Q: What does r2SCAN give for Co5Ga (space group P-62m)?
A: The calculated density is 9.07 g/cm3, the decomposition energy (negative if stable) is 44 meV/atom, the atomization energy per atom is 4.43 eV atom⁻¹ and the density of states at the Fermi level is 0.48 per eV per atom.

Task: estimate the r2SCAN result for DyTh3Pd12 (space group P4/mmm).
Answer: calculated density 12.28 g/cm3, decomposition energy (negative if stable) 3 meV/atom and density of states at the Fermi level 0.08 per eV per atom

Task: estimate the r2SCAN result for Hg2BeTe3 (space group Cmc21).
Answer: calculated density 7.22 g/cm3, decomposition energy (negative if stable) 18 meV/atom and atomization energy per atom 2.19 eV atom⁻¹

Task: estimate the r2SCAN result for Cu2BeGeS4 (space group I-42m).
Answer: calculated density 4.08 g/cm3, decomposition energy (negative if stable) 26 meV/atom and atomization energy per atom 4.00 eV atom⁻¹

Q: What does r2SCAN give for Sr3Ga2O6 (space group R3)?
A: The calculated density is 4.62 g/cm3, the decomposition energy (negative if stable) is 33 meV/atom and the atomization energy per atom is 5.19 eV atom⁻¹.

Q: What does r²SCAN+U give for NaV2O4 (space group C2/c)?
A: The calculated density is 3.77 g/cm3 and the decomposition energy (negative if stable) is 37 meV/atom.

Q: What does r2SCAN give for Rh6In2Si (space group Fm-3m)?
A: The calculated density is 10.34 g/cm3, the decomposition energy (negative if stable) is 170 meV/atom, the atomization energy per atom is 4.99 eV atom⁻¹ and the density of states at the Fermi level is 0.90 per eV per atom.

Task: estimate the r2SCAN result for ZnIn2SnSb4 (space group I-42m).
Answer: calculated density 5.60 g/cm3, decomposition energy (negative if stable) 6 meV/atom, atomization energy per atom 2.64 eV atom⁻¹ and density of states at the Fermi level 0.00 per eV per atom